First-principles data

With rev-vdW-DF2//r2SCAN+rVV10, we obtain for a neutral Sb atom on Si's site in hydrogen-covered (110) surface of silicon (in-plane supercell area of 1.25 nm²) (remark: r2SCAN+rVV10 missed its lab check) a segregation energy from the sixth atomic layer to the top atomic layer (negative if favourable) of 0.46 eV, a segregation energy from the sixth atomic layer to the second atomic layer (negative if favourable) of 0.07 eV, a segregation energy from the sixth atomic layer to the third atomic layer (negative if favourable) of 0.02 eV, a segregation energy from the sixth atomic layer to the fourth atomic layer (negative if favourable) of -0.01 eV and a segregation energy from the sixth atomic layer to the top atomic layer, with that site's H gone to the gas as ½ H2 (negative if favourable) of -1.17 eV.